Computed values

Ti4AgIn3 [I4/mmm], neutral Ag vacancy (V_Ag), relative to the pure elements, supercell of 32 atoms by r²SCAN → formation energy 1.8 eV
Ge13Si [R3], neutral Ge vacancy (V_Ge) (site 5 of 5), 42-atom host supercell, Si-rich regime by r²SCAN (remark: doubtful) → formation energy 3.1 eV